a-Si0.7Mg0.3OxNy (N/(N+O) = 0.44) was studied in r2SCAN+rVV10 (remark: a learned potential made the glass), where its density equals 2.884 g/cm³, its Young's modulus equals 164 GPa, its mean cation coordination number equals 4.26, its average distance between bonded atoms equals 1.829 angstrom and its E_form equals -2.10 eV atom⁻¹.